First-principles data

DFT (r2SCAN) gives an O atom (bonded to 2 In and 1 Ga; 3.42 Å from the defect) at an O vacancy (charge 0; the missing O was bonded to 1 In, 1 Ga and 1 Zn; nearest metals Ga at 1.6 Å, In at 2.4 Å, Zn at 2.5 Å, Zn at 2.8 Å and In at 3.0 Å) in amorphous InGaZnO4 (cooled at 270 K/ps) (remark: such values missed their lab check; a learned potential made the glass; it may ionize in a larger cell) a C_Q(¹⁷O) of 5.44 MHz and an asymmetry parameter of the nuclear quadrupole interaction of 0.55. HSE06 on r2SCAN geometries predicts that an O atom (bonded to 3 In and 1 Ga at 1.96 to 2.27 Å) in amorphous ternary oxide containing indium and gallium in a mole ratio of 2 to 1 (quenched structure 2, no defects) (remark: such values missed their lab check; a learned potential made the glass) has a C_Q(¹⁷O) of -2.51 MHz. DFT (r2SCAN) gives an O atom (bonded to 1 Ga and 2 Zn; 3.36 Å from the defect) at interstitial H (charge -1; as a hydroxyl; nearest metals Zn at 2.4 Å, Zn at 2.5 Å, Ga at 2.5 Å, Zn at 2.8 Å and In at 3.1 Å) in amorphous In-Ga-Zn-O (In:Ga:Zn = 1:3:2) (remark: such values missed their lab check; a learned potential made the glass; metals trap two of the electrons, and in HSE06 such forms are almost never as stable as charge +1; includes a lasting rearrangement of the glass) a C_Q(¹⁷O) of 3.36 MHz and an asymmetry parameter of the nuclear quadrupole interaction of 0.86. LAK on r2SCAN geometries predicts that an O atom (bonded to 1 In, 1 Ga and 1 Zn; 3.40 Å from the defect) at an O vacancy (charge +2; the missing O was bonded to 2 In and 1 Ga; nearest metals In at 2.4 Å, Ga at 2.6 Å, Ga at 2.8 Å, In at 3.0 Å and Ga at 3.2 Å) in amorphous In-Ga-Zn-O (In:Ga:Zn = 1:2:1) (remark: such values missed their lab check; a learned potential made the glass) has a C_Q(¹⁷O) of 5.24 MHz.